Simulation summary

PET-OMat-S (machine-learned potential) predicts that W₃VC₂Si₂ (space group P3m1, No. 156) (remark: without LO-TO splitting) has a highest optical phonon frequency at Γ of 624 1/cm.

MGGAC predicts that InGa₄PAs₄ (space group R3m, No. 160) (+0.75% biaxial strain in the (0001) plane) has a calculated E_g of 1.30 eV.

DFT (r2SCAN) predicts that Ca₂CdS₃ (space group Immm, No. 71) (remark: doubtful) has a hole effective mass (harmonic mean over directions) of 0.664 m0.

DFT (r2SCAN) gives Sr₂HgO₂Cl₂ (space group C2/m, No. 12) (remark: doubtful: two programs disagree under PBEsol) a cell length a of 11.92 angstrom.

rev-vdW-DF2 gives NbPt₂Se₃Te₃ (space group P3m1, No. 156) a ΔE_f of -0.39 eV/atom.

hybrid DFT (HSE06) predicts that Hf₆AuSn (space group Pm-3, No. 200) has a N(E) within ~0.4 eV of E_F of 0.577 states/eV per atom and a frequency of the highest optical mode at Γ in the computed cell of 225.5 1/cm.

DFT (r2SCAN) gives Mg₃CaO₄ (space group Pmmm, No. 47) a B_0 of 151 GPa.

DFT (PBEsol) predicts that B₅N₄Sb (space group I-4, No. 82) has a B_0 of 245 GPa.

DFT (PBEsol) predicts that KIn₂ClBr₂ (space group I4/mmm, No. 139) has a lowest optical phonon frequency at Γ (imaginary shown as negative) of 15.30 1/cm, a mean high-frequency relative permittivity of 5.449 and a polarization-averaged long-wavelength refractive index of 2.334.

DFT (PBEsol) gives TiPtAl (space group P6₃/mmc, No. 194) (+1.2% uniaxial strain along [11-20]) a N(E) within ~0.2 eV of E_F of 0.667 states/eV per atom, a strain energy per atom of 1.524 meV atom⁻¹ and a uniaxial normal stress (compression negative) of 2.636 GPa.

HSEsol gives RuNiCuAl₃ (space group Amm2, No. 38) a N(E) within ~0.2 eV of E_F of 0.365 states/eV per atom.

hybrid DFT (HSE06) predicts that Ni₃PdAg (space group C2/c, No. 15) has a cell volume per atom of 13.9 Å³ per atom.

MS0 gives KNa₂H₂F (space group Amm2, No. 38) a cell volume per atom of 15.9 Å³ per atom.

DFT (PBEsol) gives Ta₂CrCo (space group Fm-3m, No. 225) (on the lattice of Ta2CrRu) a lowest optical phonon frequency at Γ (imaginary shown as negative) of 146.4 1/cm.

MS0 gives In₂AlGaTe₂Se₂ (space group P1, No. 1) a m_e* of 0.27 m0.

DFT (r2SCAN) gives Cu3NCl2I (space group Pm) a N(E) within ~0.2 eV of E_F of 0.485 states/eV per atom, a DOS spin polarization near E_F of -19.40 % and a largest local magnetic moment (spin contribution) of 0.343 Bohr magnetons.

DFT (r2SCAN) gives AlInB2PAs3 (space group Cm) a crystal density of 4.685 g/cm^3, a mean nearest-neighbor separation of 2.177 angstrom, a cell length a of 13.43 angstrom, a lattice parameter b of 3.708 angstrom, a c-axis length of 6.578 angstrom and a β angle of the conventional unit cell of 114.9 °.

DFT (r2SCAN) predicts that Ga2AlN2P (space group Imm2) (+0.5% biaxial strain in the (100) plane) has a calculated E_g of 0.48 eV.

r2SCAN+D3(BJ)-ATM predicts that BaCaGeS₄ (space group P2₁/m, No. 11) has a calculated E_g of 2.84 eV.

DFT-LDA predicts that AgCuZn₄ (space group C2/m, No. 12) has a cell volume per atom of 12.9 Å³ per atom.

DFT (PBEsol) gives LaAuS₃ (space group P2₁/m, No. 11) a cell volume per atom of 24.3 Å³ per atom.

DFT (r2SCAN) predicts that TaW₅ (space group Cmmm, No. 65) (-3.6% uniaxial strain along [001]) has a cell volume per atom of 16.0 Å³ per atom.

PET-MAD-S 1.6 (machine-learned potential) gives BaAsPN₄ (space group Cc, No. 9) a B_0 of 106 GPa.

BEEF-vdW predicts that Ge3SnTe4 (space group R-3m) (remark: doubtful: it includes the strain energy of another functional's geometry) has a ΔE_f of -0.10 eV/atom.

PET-MAD-S 1.6+D3(BJ) (machine-learned potential) gives Ba2AgSb (space group R3m) a ΔE_f of -0.73 eV/atom.

DFT (PBEsol) predicts that Zr8Pt2CuNi (space group I4/mmm) has a calculated E_g of 0.00 eV.

DFT (r2SCAN) gives molybdenum diarsenide (space group C2/m, No. 12) (+4.5% shear strain between [001] and [010]) a lowest optical phonon frequency at Γ (imaginary shown as negative) of 132.5 1/cm.

r2SCAN+D3(BJ)-ATM gives NbVO₅ (space group Ama2, No. 40) a lowest optical phonon frequency at Γ (imaginary shown as negative) of -51.22 1/cm, a mean high-frequency relative permittivity of 3.405 and a polarization-averaged long-wavelength refractive index of 1.845.

OFR2 gives NiCo2Si2 (space group P3m1) a cell volume per atom of 11.5 Å³ per atom.

DFT (PBEsol) gives Hf3TiIn (space group Imm2) a ΔE_f of -0.08 eV/atom.

DFT (PBEsol) gives Ga₅PAsSb₃ (space group R3m, No. 160) (+1.5% uniaxial strain along [11-20]) a lowest optical phonon frequency at Γ (imaginary shown as negative) of 34.38 1/cm.

DFT (PBEsol) gives NaLi₂TaSSe₃ (space group Cm, No. 8) a ΔE_f of -1.00 eV/atom.